DFT (PBEsol) run on LaPd8In2(010) surface (#2), thickness t = 18.5 Å finished: density of states within about 0.2 eV of the Fermi level = 0.420 states/eV per atom
DFT (PBEsol) run on BaAu2ZnIn(100) surface (#119), thickness t = 4.5 Å finished: density of states within about 0.2 eV of the Fermi level = 0.606 states/eV per atom
rev-vdW-DF2 run on W2STe3 (#6), freestanding sheet, layer count 1 finished: density of states within about 0.2 eV of the Fermi level = 0.254 states/eV per atom
hybrid DFT (HSE06) run on Co2NiAgAl4(100) surface (#65), thickness t = 15.1 Å finished: density of states within about 0.2 eV of the Fermi level = 0.287 states/eV per atom